First-principles data

MoWFe6Si4 (space group I4/mmm) by r2SCAN meta-GGA => reflectance at 589 nm 57.18 %, refractive index at 193 nm 2.455
InSn3 (space group I4/mmm, tetragonal) by r2SCAN meta-GGA (remark: doubtful: it relaxed to a cell whose proportions differ from the given one's by over 8%) => calculated band gap 0.00 eV
Ba8AuN2 (space group P-1, triclinic), P substitutional on N (P_{N}), 1 in 6 by TM (remark: doubtful: it includes the strain energy of another functional's geometry) => substitution energy -0.59 eV
RbKSr2I6 (space group R3, rhombohedral) by HSE06 hybrid DFT => calculated widest gap near the Fermi level 5.004 eV, calculated gap between filled and empty levels 5.004 eV
AgAl3As2Se2 (space group P-4m2, tetragonal), S substitutional on Se (S_{Se}), 1 in 8 by r2SCAN meta-GGA => lattice constant a 3.981 Å, lattice constant c 11.90 Å, mean distance from the doped site to its 4 nearest neighbours 2.426 Å, change in volume per atom -0.921 %
AuCoF6 (space group P-1, triclinic), isolated sheet, 1 layer by r2SCAN+rVV10 => cleavage energy 0.40 J/m²
NaNiO2 (space group P21/c), (010) surface, 7.5 Å film by GGA-PBEsol => density of states within about 0.2 eV of the Fermi level 0.395 states/eV per atom, spin polarisation near the Fermi level 52.43 %, largest spin moment on one atom 1.185 μB
GdLa2O3(10-10) slab (space group P-3m1, trigonal), 9.2 Å film by r2SCAN meta-GGA => calculated band gap 0.00 eV
eulytine (Bi4Si3O12), Cd substitutional on Bi (Cd_{Bi}), 1 in 8 by r2SCAN meta-GGA => lattice constant a 10.26 Å, mean distance from the doped site to its 3 nearest neighbours 2.259 Å, change in volume per atom -1.550 %
ZrGeO4 (space group I4_1/amd, tetragonal), S substitutional on O (S_{O}), 1 in 24 by HSE06 hybrid DFT => lattice constant a 6.770 Å, lattice constant c 6.304 Å, mean distance from the doped site to its nearest neighbour 2.073 Å, change in volume per atom 2.797 %
LaRhGe (space group P63/mmc), (11-20) surface, 6.4 Å film by optB88-vdW => work function 3.62 eV
D0a TiCu3 by GGA-PBEsol => volume 12.4 Å³ per atom
ScIn2Al3N6 (space group Cm, monoclinic), Cd substitutional on Al (Cd_{Al}) (site 2 of 3), 1 in 9 by vdW-DF-cx => net spin moment of the cell 0.909 μB, largest spin moment on one atom 0.229 μB
ScSiSe3, Tl substitutional on Si (Tl_{Si}) in a sheet, 1 in 8 by r2SCAN+D3(BJ) => ionization potential 5.95 eV
TaCu2(11-20) slab (space group P6/mmm, hexagonal), 8.4 Å film by vdW-DF3-opt1 => density of states within about 0.2 eV of the Fermi level 0.882 states/eV per atom
Zr3N2 (space group R-3c, rhombohedral) by r2SCAN meta-GGA => calculated band gap 0.00 eV